Computed values

According to GGA-PBEsol, the band of the rock of CH3 bonded to C (the 2nd highest in wavenumber of 3 such; 2 modes per cell) at the reacting site after the step N-H* + Hf(NEtMe)4 → N-Hf(NEtMe)3* + HNEtMe on β-Si₃N₄(0001) with surface densities of 6.0 nm⁻² for NH₂ and 6.0 nm⁻² for NH (lateral cell size 1.5 nm²) (remark: such values missed their lab check in r2SCAN+rVV10; the product may have lower forms) has a harmonic wavenumber (intensity-weighted mean) of 871 cm-1. According to rev-vdW-DF2, the band of the bend of CH bonded to two C (the 5th highest in wavenumber of 6 such; one mode per cell) at the reacting site after the step O-H* + SiPh(OMe)3 → O-SiPh(OMe)2* + MeOH on a-SiO₂ surface at a coverage of 4.1 OH/nm² (lateral cell size 1.5 nm²) (remark: such values missed their lab check in r2SCAN+rVV10; one small patch, and a learned potential made the glass; the product may have lower forms) has a harmonic wavenumber of 914 cm-1. According to HSE06 at r2SCAN's lattice, a complex of O-site N and H in an interstitial position in monoclinic HfO₂ (charge +2, at a 3-fold site of O, C1 symmetry, local vibrational mode: the highest of 3, mainly a stretch of N-H) has a harmonic wavenumber of 3451 cm-1. According to RPBE at r2SCAN's lattice, F on C's site in 4H-SiC [P63mc] (4H polytype, charge 0, Cs symmetry, local vibrational mode: the only one, mainly a stretch of Si-F, in a phonon gap) (remark: its lab check passed, but had no case like this) has a harmonic wavenumber of 603 cm-1. At the rev-vdW-DF2 level, the band of the Ge-H stretch of GeH bonded to three Si (one mode per cell) at the reacting site before the step H* + H* → H2(g) (at the two atoms of one dimer (Si-H and Ge-H)) on otherwise clean Si(001)-2×1 (2.4 nm² cell) shows a harmonic wavenumber of 1981 cm-1. At the r2SCAN+rVV10 level, the band of the O-H stretch of weakly hydrogen-bonded OH bonded to two Zr (one mode per cell) at the reacting site after the step O-H* + MoO2Cl2 → O-MoO2Cl* + HCl on hydroxylated monoclinic ZrO₂(1̄11) (bridging OH density 4.5 nm⁻²) (lateral cell size 1.3 nm²) (remark: such values missed their lab check in r2SCAN+rVV10; the product may have lower forms) shows a harmonic wavenumber of 3682 cm-1 and a harmonic wavenumber with D in place of H of 2679 cm-1. According to rev-vdW-DF2, the band of the symmetric Hf-Cl stretch of Cl bonded to Hf (one mode per cell) at the reacting site after the step Ge-H* + HfCl4 → Ge-HfCl3* + HCl on H-terminated Ge(111) (one H per surface Ge atom) (lateral cell size 1.2 nm²) (remark: the product may have lower forms) has a harmonic wavenumber of 373 cm-1. According to r2SCAN meta-GGA, a vacancy of As next to interstitial H in CuAu-I ordered InGaAs2 [P-4m2] (In and Ga in alternate (001) planes (the real alloy is mostly random), charge 0, Cs symmetry, local vibrational mode: the 2nd highest of 3, a bend or wag of H across its bond to Ga) (remark: the structure may be metastable in r2SCAN; less sure, as it changed much in a smaller cell) has a harmonic wavenumber of 513 cm-1 and a harmonic wavenumber (D in place of the defect's H) of 369 cm-1. At the RPBE at r2SCAN's lattice level, H in an interstitial position in wurtzite ZnO (charge +1, C3v symmetry, local vibrational mode: the 2nd highest of 3, a bend or wag of H across its bond to O, 2-fold degenerate) shows a harmonic wavenumber of 602 cm-1. At the ωB97X-D3(BJ) level, gaseous BiF3⁺ (doublet, cation of: bismuth trifluoride) shows a harmonic wavenumber (mode 1 of 6 in ascending order) of 126 cm-1, a harmonic wavenumber (mode 2 of 6 in ascending order) of 130 cm-1, a harmonic wavenumber (mode 3 of 6 in ascending order) of 139 cm-1, a harmonic wavenumber (mode 4 of 6 in ascending order) of 587 cm-1, a harmonic wavenumber (mode 5 of 6 in ascending order) of 588 cm-1 and a harmonic wavenumber (mode 6 of 6 in ascending order) of 603 cm-1. According to r2SCAN+rVV10, the band of the bend of OH bonded to two Al and Hf (mixed with the bend of OH bonded to two Al; the 2nd highest in wavenumber of 3 such; 2 modes per cell) at the reacting site after the step O-H* + Hf(OMe)4 → O-Hf(OMe)3* + MeOH on surface-hydroxylated α-Al₂O₃(0001) with bridge-bonded OH at an areal density of 15.3 nm⁻² (lateral cell size 1.4 nm²) (remark: such values missed their lab check in r2SCAN+rVV10; the product may have lower forms) has a harmonic wavenumber (intensity-weighted mean) of 914 cm-1. According to GGA-PBEsol, the band of the O-H stretch of hydrogen-bonded OH2 bonded to Al (the 4th highest in wavenumber of 6 such; one mode per cell) on AlN(0001) with 0.75 ML OH and 0.25 ML H₂O on the top-layer Al atoms (lateral cell size 1.0 nm²) (remark: the slab has an unscreened polarization field) has a harmonic wavenumber of 2386 cm-1. According to ωB97X-D3(BJ), gaseous ZrF(OH) (name: fluoro(hydroxo)zirconium) (remark: a ground state's spin is unsure) has a harmonic wavenumber (mode 1 of 6 in ascending order) of 93 cm-1, a harmonic wavenumber (mode 2 of 6 in ascending order) of 385 cm-1, a harmonic wavenumber (mode 3 of 6 in ascending order) of 416 cm-1, a harmonic wavenumber (mode 4 of 6 in ascending order) of 617 cm-1, a harmonic wavenumber (mode 5 of 6 in ascending order) of 692 cm-1 and a harmonic wavenumber (mode 6 of 6 in ascending order) of 3998 cm-1. According to rev-vdW-DF2, the band of the Mo-Cl stretch of Cl bonded to Mo (one mode per cell) at the reacting site after the step MoO2Cl2 → MoOCl2* + O* on bare Ru(0001) (1.0 nm² cell) (remark: such values missed their lab check in r2SCAN+rVV10; the product may have lower forms) has a harmonic wavenumber of 389 cm-1. According to ωB97X-D3(BJ), gaseous RuCl2Br (name: bromodichlororuthenium) has a harmonic wavenumber (mode 1 of 6 in ascending order) of 75 cm-1, a harmonic wavenumber (mode 2 of 6 in ascending order) of 76 cm-1, a harmonic wavenumber (mode 3 of 6 in ascending order) of 106 cm-1, a harmonic wavenumber (mode 4 of 6 in ascending order) of 310 cm-1, a harmonic wavenumber (mode 5 of 6 in ascending order) of 391 cm-1 and a harmonic wavenumber (mode 6 of 6 in ascending order) of 444 cm-1. According to RPBE at r2SCAN's lattice, N on O's site next to interstitial H in HfSiO4 [I41/amd] (charge +2, C1 symmetry, local vibrational mode: the highest of 4, mainly a stretch of N-H) has a harmonic wavenumber of 3214 cm-1.